formula & system & theory & remark & oxygen-17 isotropic hyperfine coupling (HFC) [MHz] & ¹⁷O hyperfine principal value (smallest in magnitude) [MHz] & ¹⁷O hyperfine tensor eigenvalue of second-largest magnitude [MHz] & ¹⁷O hyperfine tensor eigenvalue of greatest magnitude [MHz] \\
\hline
low-density a-InGaZnO$_{4}$ (ρ = 5.53 g/cm³) & O atom (neighbours Ga at 1.90 Å (which has 4 O), Zn at 2.09 Å (4 O), In at 2.14 Å (4 O), In at 2.58 Å (6 O); 4.12 Å from the defect) at an O vacancy holding one H (charge 0; as H on metal; the missing O was bonded to 1 In, 1 Ga and 1 Zn; nearest metals Zn at 1.8 Å, In at 2.4 Å, Ga at 2.8 Å, In at 3.2 Å and Zn at 3.4 Å) & HSE06 on r²SCAN geometries & not checked against measurements; a learned potential made the glass; it may ionize in a larger cell; this form is never the stable one in HSE06 & -74.4 & -65.1 & -65.4 & -92.8 \\